Calculated properties

Crystal, Space group, Case, Theory, Remark, Result, experimental value
cubic caesium lead chloride, -, -, HSE06@PBE, -, theoretical smallest direct gap 2.768 eV, -
Si2GeO6, C222, +2% uniaxial strain along [100], PBE0@PBE, -, theoretical band gap 7.3 eV, -
Pb2TiRuO6, Pmm2, ε_biax = -1.6% in the (001) plane, r²SCAN, -, largest spin moment on one atom 1.084 μB, -
WTiS3Te, P3m1, -, PBE+D3(BJ), -, density 6.561 g/cm³; mean distance to the nearest neighbour 2.471 Å; lattice constant a 3.315 Å; lattice constant c 12.11 Å; mean distance from the Ti site to its 6 nearest neighbours 2.431 Å, -
cubic CsPbBr3, Pm-3m, -, GGA-PBE, -, electron effective mass 0.22 electron masses, -
CaAl2HfO6, Pmma, "Pmma-ordered, unlike-pair fraction 67%", GGA-PBE, -, theoretical band gap 4.2 eV, -
MgZnSe2, R-3m, -, HSE06@PBE, -, theoretical smallest direct gap 1.533 eV, -
SnGeSi2O8, Pmmm, -, GGA-PBE, -, lowest optical phonon at the zone centre (negative if imaginary) -35.29 cm⁻¹; mean electronic relative permittivity 4.061, -
SrAl2SnO6, P4/mmm, -, GGA-PBE, doubtful: it includes the strain energy of another functional's geometry, formation energy -2.3 eV per atom, -
AgSbBr4, P2/m, under an applied pressure of 1 GPa, HSE, -, theoretical smallest direct gap 2.154 eV, -
InP3O9, Cc, -1% biaxial strain in the (001) plane, GGA-PBE, -, theoretical band gap 4.5 eV, unstrained InP3O9 (phase not stated): band gap = 5.6 eV
InPb2NbO6, P4/mmm, -, SevenNet-0 (machine-learned potential), -, volume 14 Å³ per atom, -